Computed values

Formula & Space group & System & Functional & Result \\
\hline
ordered Mg$_{0.5}$Cd$_{0.25}$Zn$_{0.25}$Se & R3m & - & GGA-PBEsol & formation energy per atom -0.84 eV per atom \\
AuCd-type MoPt & - & -1.6% (010) biaxial strain & MS-PBEl & density of electronic states g(E) within roughly 0.2 eV on either side of the Fermi level 0.689 states/eV per atom; average Fermi velocity 3.758 10⁵ m/s; elastic strain energy 16.72 meV per atom; mean in-plane stress (negative in compression) -10.93 GPa \\
BaCu2SiSe2Te2 & C2 & - & HSE & unit cell dimension a 9.528 Å; unit-cell edge length b 8.933 Å; unit-cell edge length c 6.536 Å; crystallographic density D$_{x}$ 5.261 g cm⁻³; average nearest-neighbor distance 2.522 Å; conventional unit cell angle β 126.8 deg \\
VTl2F4 & I4/mmm & +2.4% biaxial strain in the (001) plane, other dimensions held & rMS-RPBEl & density of electronic states g(E) within roughly 0.2 eV on either side of the Fermi level 0.264 states/eV per atom; near-E$_{F}$ spin polarization 94.44 %; maximum atom-resolved spin moment 2.653 μ_B \\
Fr6H2BrCl3 & Cm & - & PBE0+SOC & volume 43.6 A^3/atom \\
YScIn2N4 & P2/m & - & r²SCAN & unit cell dimension a 5.647 Å; unit-cell edge length b 3.346 Å; unit-cell edge length c 5.792 Å; crystallographic density D$_{x}$ 6.771 g cm⁻³; average nearest-neighbor distance 2.320 Å; conventional unit cell angle β 110.0 deg \\
Hf3Pt2 & P-3m1 & - & PET-MAD-S 1.6 (machine-learned potential) & compression modulus 139 GPa \\
Y$_{3}$AgGa$_{2}$ & P4/mmm & at the lattice parameters of Sc$_{3}$AgGa$_{2}$ & rev-vdW-DF2 & density of electronic states g(E) within roughly 0.2 eV on either side of the Fermi level 0.676 states/eV per atom \\